First-principles data

Q: What does HSE06-D3(BJ)//r²SCAN+rVV10 give for the etch step (*O)3Si(OCH3) + HF(g) → (*O)3SiF + CH3OH(g) (HF replacing OCH3) on α-SiO2 (cristobalite) (101) functionalized with 4.9 OCH3 groups per nm² (1.63 nm² cell)?
A: The computed energy gap Eg of the thin slab with its surface states prior to the reaction is 6.95 eV, the highest occupied level of the slab relative to the vacuum level before reaction is -7.59 eV, the lowest unoccupied level of the slab relative to the vacuum level before reaction is -0.64 eV, the computed electronic band gap of the thin slab in the transition structure, with surface states included is 6.83 eV, the computed Eg (thin slab with surface states, after the step, any gaseous product desorbed) is 7.07 eV and the vacuum-aligned highest occupied level of the product slab, free of gaseous products is -7.68 eV.

Q: What does harmonic transition-state theory on optB88-vdW//rev-vdW-DF2 give for the reaction Ru(CH3)Cp(CO)* → Ru(CH3)(Cp)* + CO* on Ru(0001) (remark: the same calculation in rev-vdW-DF2 missed its lab check on barriers; an adsorbate's ring lies on the surface, and has nearly left its metal)?
A: The log10 of the reverse reaction rate per site in s⁻¹ at unit coverages and 300 °C is 7.2.